- Si(111) with one H bonded to every outermost Si atom, etch step (*Si)SiH2F + HF(g) → *SiH + SiH2F2(g) (HF breaking the last Si-Si back bond), 1.15 nm² cell: r²SCAN+rVV10 ΔZPE of activation from the adsorbed state -0.11 eV, difference in zero-point vibrational energy between the transition state and the separated reactants -0.04 eV, zero-point correction to the adsorption energy before reaction 0.06 eV, ZPE(separated products) − ZPE(separated reactants) 0.02 eV